Calculated properties

DFT (PBEsol) predicts that the (10-11) surface of MgHfO3 (R-3) (13.1 Å film) has a calculated minimum direct band gap of 3.924 eV. hybrid DFT (HSE06) predicts that a (0 0 1)-oriented KAsF₆ surface (C2/m, monoclinic) (12.6 Å thick film) has a calculated minimum direct band gap of 8.325 eV. MS-B86bl gives Au_Ni (next to 4 Co, 2 Fe, 2 Mn and 4 Ni) in Ni₄Co₂FeMn (P-4m2, tetragonal) (site fraction 1/16) (remark: doubtful: it includes the strain energy of another functional's geometry) a substitution energy of 0.28 eV. DFT (PBEsol) predicts that SnAu₄Mg₂ (C2/m, monoclinic) has a D(E) averaged from about 0.4 eV below to about 0.4 eV above EF of 0.300 states/eV per atom.